[rVV10] Ne in Fm-3m, at 4 GPa (remark: doubtful): hole conductivity effective mass (directional harmonic mean) = 3.444 m_0